DFT results

Q: What does GGA-PBEsol give for the band of the symmetric Hf-Cl stretch of Cl bonded to Hf (one mode per cell) at the reacting site after the step Zn-O-H* + HfCl4 → Zn-O-HfCl3* + HCl (earlier: ZnMe2 binds at O-H and loses Me as CH4, then H2O replaces the grafted group's Me with OH, releasing CH4) on α-cristobalite SiO2(101) with 4.9 single silanols per nm² (1.6 nm² cell) (remark: not checked against measurements; the product may have lower forms; less sure, as it couples to atoms that were held)?
A: The absolute IR intensity A per cell (E-field perpendicular to the surface) is 0.4 km/mol.